| crystal | symmetry | case | theory | result |
|---|---|---|---|---|
| CuSbTe(001) surface | Pnma | 9.0 Å thick film | LDA | work function φ 4.87 eV |
| CoPtCu₄(11-20) surface | P-3m1 | 7.8 Å thick film | PBEsol | work function φ 4.67 eV |
| Ti₂NiAl(100) surface | I4/mmm | 6.2 Å thick film | PET-OMat-S (machine-learned potential) | specific surface energy 1.72 J/m2 |
| ordered InAl₀.₅Ga₁.₅NAs₂ | P1 | - | PBEsol | average distance between each Ga atom and its closest neighbour 2.060 Å |